Calculated properties

When an O atom (bonded to 3 In and 1 Zn; 3.84 Å from the defect) at two interstitial H from a split H2 (charge 0; as one H on metal and a hydroxyl; the metals nearest to either H are In at 1.8 Å, Zn at 2.3 Å, Zn at 2.4 Å, In at 2.8 Å and In at 2.8 Å) in amorphous InZnO_x (In/Zn = 5/1) is calculated with r²SCAN (remark: not checked against measurements; a learned potential made the glass; with the core hole its sign may differ), the initial-state O 1s binding energy relative to the average for oxygen in the defect-free film is 0.09 eV and the initial-state chemical shift of the O 1s XPS binding energy from the same atom's defect-free value is 0.16 eV.

We ran r²SCAN on an O atom (bonded to 3 Ga and 1 Zn; 3.07 Å from the defect) at an O vacancy holding one H (charge +1; as H on metal; the missing O was bonded to 1 Ga and 3 Zn; nearest metals Zn at 1.9 Å, Zn at 1.9 Å, Ga at 2.4 Å, Zn at 3.0 Å and Ga at 3.4 Å) in a-In–Ga–Zn–O with cation ratio In:Ga:Zn = 1:3:2 (remark: not checked against measurements; a learned potential made the glass; without the cell's charged background, about 0.2 eV higher per unit of positive charge; with the core hole its sign may differ) and found that its initial-state O 1s binding energy relative to the average for oxygen in the defect-free film is 0.25 eV and its initial-state chemical shift of the O 1s XPS binding energy from the same atom's defect-free value is -0.02 eV.

When an O atom (bonded to 2 Ga and 2 Zn; 3.75 Å from the defect) at interstitial H (charge +1; as a hydroxyl; nearest metals Ga at 2.3 Å, Zn at 2.4 Å, Zn at 2.5 Å, Ga at 2.7 Å and Ga at 2.8 Å) in amorphous GaZnO_x (Ga/Zn = 1/1) is calculated with r²SCAN (remark: not checked against measurements; a learned potential made the glass; without the cell's charged background, about 0.2 eV higher per unit of positive charge; with the core hole its sign may differ), the initial-state O 1s binding energy relative to the average for oxygen in the defect-free film is 0.47 eV and the initial-state chemical shift of the O 1s XPS binding energy from the same atom's defect-free value is 0.13 eV.

When an O atom (bonded to 1 In and 3 Zn; 3.21 Å from the defect) at interstitial H (charge -1; as H on metal; nearest metals In at 1.8 Å, Zn at 2.5 Å, Zn at 2.6 Å, Zn at 2.7 Å and Zn at 3.2 Å) in amorphous InZnO_x (In/Zn = 1/3) is calculated with r²SCAN (remark: not checked against measurements; a learned potential made the glass; usually not the lowest form at this charge; without the cell's charged background, about 0.2 eV higher per unit of positive charge; with the core hole its sign may differ), the initial-state O 1s binding energy relative to the average for oxygen in the defect-free film is 0.19 eV and the initial-state chemical shift of the O 1s XPS binding energy from the same atom's defect-free value is -0.03 eV.

When an O atom (bonded to 1 In and 2 Ga; 2.54 Å from the defect) at interstitial H (charge -1; as H on metal; nearest metals Ga at 1.6 Å, Ga at 2.2 Å, Ga at 2.6 Å, In at 2.8 Å and Ga at 3.1 Å) in amorphous InGaO_x (In/Ga = 1/2) is calculated with r²SCAN (remark: not checked against measurements; a learned potential made the glass; usually not the lowest form at this charge; without the cell's charged background, about 0.2 eV higher per unit of positive charge; with the core hole its sign may differ), the initial-state O 1s binding energy relative to the average for oxygen in the defect-free film is -0.27 eV and the initial-state chemical shift of the O 1s XPS binding energy from the same atom's defect-free value is -0.04 eV.

We ran r²SCAN on an O atom (bonded to 1 In and 3 Zn; 3.90 Å from the defect) at interstitial H (charge +1; as a hydroxyl; nearest metals In at 2.5 Å, In at 2.5 Å, In at 2.6 Å, In at 2.7 Å and In at 3.5 Å) in amorphous InZnO_x (In/Zn = 1/2) (remark: not checked against measurements; a learned potential made the glass; includes a lasting rearrangement of the glass; without the cell's charged background, about 0.2 eV higher per unit of positive charge; with the core hole its sign may differ) and found that its initial-state O 1s binding energy relative to the average for oxygen in the defect-free film is 0.00 eV and its initial-state chemical shift of the O 1s XPS binding energy from the same atom's defect-free value is -0.31 eV.

We ran r²SCAN on an O atom (bonded to 1 In and 2 Ga; to 2 In and 2 Ga without the defect; 2.55 Å from the defect) at interstitial H (charge -1; as a hydroxyl; nearest metals In at 2.5 Å, Ga at 2.6 Å, Ga at 2.6 Å, In at 3.0 Å and Ga at 3.2 Å) in amorphous InGaO_x (In/Ga = 1/5) (remark: not checked against measurements; a learned potential made the glass; metals trap two of the electrons, and in HSE06 such forms are almost never as stable as charge +1; without the cell's charged background, about 0.2 eV higher per unit of positive charge; with the core hole its sign may differ) and found that its initial-state O 1s binding energy relative to the average for oxygen in the defect-free film is -0.41 eV and its initial-state chemical shift of the O 1s XPS binding energy from the same atom's defect-free value is -0.44 eV.

When an O atom (bonded to 1 In and 3 Zn; to 2 In and 2 Zn without the defect; 3.91 Å from the defect) at an O vacancy holding one H (charge -1; as H on metal; the missing O was bonded to 1 In and 3 Zn; nearest metals Zn at 1.7 Å, In at 1.8 Å, Zn at 2.2 Å, Zn at 2.5 Å and Zn at 3.5 Å) in a-In–Ga–Zn–O with cation ratio In:Ga:Zn = 1:1:2 is calculated with r²SCAN (remark: not checked against measurements; a learned potential made the glass; it may ionize in a larger cell; metals trap two of the electrons, and in HSE06 such forms are almost never as stable as charge +1; without the cell's charged background, about 0.2 eV higher per unit of positive charge; with the core hole its sign may differ), the initial-state O 1s binding energy relative to the average for oxygen in the defect-free film is -0.20 eV and the initial-state chemical shift of the O 1s XPS binding energy from the same atom's defect-free value is 0.12 eV.

We ran r²SCAN on an O atom (bonded to 3 Ga; 2.92 Å from the defect) at interstitial H (charge -1; as H on metal; nearest metals Ga at 1.5 Å, Zn at 2.1 Å, Ga at 2.5 Å, Ga at 2.8 Å and Ga at 2.9 Å) in amorphous Ga-Zn oxide (Ga:Zn = 5:1) (remark: not checked against measurements; a learned potential made the glass; usually not the lowest form at this charge; without the cell's charged background, about 0.2 eV higher per unit of positive charge; with the core hole its sign may differ) and found that its initial-state O 1s binding energy relative to the average for oxygen in the defect-free film is 0.07 eV and its initial-state chemical shift of the O 1s XPS binding energy from the same atom's defect-free value is 0.25 eV.

We ran r²SCAN on an O atom (bonded to 2 In and 1 Ga; 2.38 Å from the defect) at interstitial H (charge -1; as H on metal; nearest metals Zn at 1.7 Å, In at 1.8 Å, In at 2.8 Å, In at 2.8 Å and Ga at 3.4 Å) in a-In–Ga–Zn–O with cation ratio In:Ga:Zn = 3:1:2 (remark: not checked against measurements; a learned potential made the glass; usually not the lowest form at this charge; without the cell's charged background, about 0.2 eV higher per unit of positive charge; with the core hole its sign may differ) and found that its initial-state O 1s binding energy relative to the average for oxygen in the defect-free film is -0.65 eV and its initial-state chemical shift of the O 1s XPS binding energy from the same atom's defect-free value is 0.02 eV.

We ran r²SCAN on an O atom (bonded to 1 Ga and 3 Zn; 2.99 Å from the defect) at interstitial H (charge +1; as a hydroxyl; nearest metals Ga at 2.4 Å, Zn at 2.5 Å, Zn at 2.6 Å, Zn at 2.8 Å and Ga at 2.9 Å) in amorphous Ga-Zn oxide (Ga:Zn = 1:2) (remark: not checked against measurements; a learned potential made the glass; includes a lasting rearrangement of the glass; without the cell's charged background, about 0.2 eV higher per unit of positive charge; with the core hole its sign may differ) and found that its initial-state O 1s binding energy relative to the average for oxygen in the defect-free film is 0.22 eV and its initial-state chemical shift of the O 1s XPS binding energy from the same atom's defect-free value is -0.20 eV.

We ran r²SCAN on an O atom (bonded to 2 In and 1 Zn; 3.99 Å from the defect) at an O vacancy (charge +2; the missing O was bonded to 4 In; nearest metals In at 2.2 Å, In at 2.5 Å, In at 2.5 Å, In at 2.6 Å and In at 3.1 Å) in a-In–Ga–Zn–O with cation ratio In:Ga:Zn = 4:1:1 (remark: not checked against measurements; a learned potential made the glass; without the cell's charged background, about 0.2 eV higher per unit of positive charge; with the core hole its sign may differ) and found that its initial-state O 1s binding energy relative to the average for oxygen in the defect-free film is 0.01 eV and its initial-state chemical shift of the O 1s XPS binding energy from the same atom's defect-free value is 0.38 eV.

We ran r²SCAN on an O atom (bonded to 1 In and 2 Ga; to 2 In and 2 Ga without the defect; 3.60 Å from the defect) at interstitial H (charge +1; as a hydroxyl; nearest metals Ga at 2.4 Å, Ga at 2.5 Å, Zn at 2.9 Å, In at 3.1 Å and Ga at 3.2 Å) in amorphous In-Ga-Zn oxide (In:Ga:Zn = 1:2:1) (remark: not checked against measurements; a learned potential made the glass; without the cell's charged background, about 0.2 eV higher per unit of positive charge; with the core hole its sign may differ) and found that its initial-state O 1s binding energy relative to the average for oxygen in the defect-free film is 0.11 eV and its initial-state chemical shift of the O 1s XPS binding energy from the same atom's defect-free value is 0.09 eV.

When an O atom (bonded to 2 In, 1 Ga and 1 Zn; 3.05 Å from the defect) at an O vacancy holding one H (charge -1; as H on metal; the missing O was bonded to 2 Ga and 1 Zn; nearest metals Ga at 1.5 Å, Ga at 1.5 Å, Zn at 2.0 Å, Zn at 3.8 Å and In at 3.8 Å) in amorphous form of InGaZnO₄ is calculated with r²SCAN (remark: not checked against measurements; a learned potential made the glass; metals trap two of the electrons, and in HSE06 such forms are almost never as stable as charge +1; without the cell's charged background, about 0.2 eV higher per unit of positive charge; with the core hole its sign may differ), the initial-state O 1s binding energy relative to the average for oxygen in the defect-free film is 0.26 eV and the initial-state chemical shift of the O 1s XPS binding energy from the same atom's defect-free value is 0.02 eV.

When an O atom (bonded to 2 In and 2 Ga; 2.96 Å from the defect) at an O vacancy holding one H (charge +1; as H on metal; the missing O was bonded to 1 In, 1 Ga and 1 Zn; nearest metals Ga at 1.7 Å, In at 2.0 Å, Zn at 3.2 Å, Ga at 3.2 Å and In at 3.7 Å) in a-In–Ga–Zn–O with cation ratio In:Ga:Zn = 3:2:1 is calculated with r²SCAN (remark: not checked against measurements; a learned potential made the glass; includes a lasting rearrangement of the glass; without the cell's charged background, about 0.2 eV higher per unit of positive charge; with the core hole its sign may differ), the initial-state O 1s binding energy relative to the average for oxygen in the defect-free film is -0.05 eV and the initial-state chemical shift of the O 1s XPS binding energy from the same atom's defect-free value is 0.08 eV.

We ran r²SCAN on an O atom (bonded to 3 In and 1 Zn; 3.64 Å from the defect) at an O vacancy (charge +2; the missing O was bonded to 2 In and 2 Zn; nearest metals Zn at 2.4 Å, In at 2.6 Å, Zn at 2.6 Å, In at 2.7 Å and In at 3.3 Å) in amorphous In-Ga-Zn oxide (In:Ga:Zn = 5:1:3) (remark: not checked against measurements; a learned potential made the glass; includes a lasting rearrangement of the glass; without the cell's charged background, about 0.2 eV higher per unit of positive charge; with the core hole its sign may differ) and found that its initial-state O 1s binding energy relative to the average for oxygen in the defect-free film is 0.23 eV and its initial-state chemical shift of the O 1s XPS binding energy from the same atom's defect-free value is -0.29 eV.